Simulation summary

We ran LAK on r2SCAN geometries on an O atom (bonded to 1 In and 2 Zn; to 2 In and 2 Zn without the defect; 2.57 Å from the defect) at an O vacancy (charge +2; the missing O was bonded to 2 In and 1 Ga; nearest metals In at 2.5 Å, In at 2.6 Å, Ga at 2.6 Å, Ga at 3.2 Å and Zn at 3.2 Å) in a-InGaZnO$_{4}$ (cooling rate 3 K/ps) (remark: such values missed their lab check; a learned potential made the glass) and found that its quadrupole coupling C_Q of ¹⁷O is 3.73 MHz.